Calculated properties

1. CaMgAgInSe4 [I-4]: N12 volume per atom 28.7 A^3/atom
2. Sc6PAs5 [C2/m, No. 12], (010) facet, 5.7 Å thick: DFT (LDA) density of states within about 0.2 eV of the Fermi energy 0.514 states/eV per atom